Computed values

AuHgF5 [C2/m] | SCAN+rVV10 | density of electronic states g(E) within roughly 0.2 eV on either side of the Fermi level: 0.388 states/eV per atom
I₆MnRb₂ [No. 225] | DFT-PBEsol | formation enthalpy: -1.03 eV atom⁻¹
Fr₂H₄Pd [No. 139] | DFT-HSE06 | bulk modulus: 11 GPa
F₆MnTl₂ [No. 164] | DFT-PBEsol | net magnetization: 0.33 μB/atom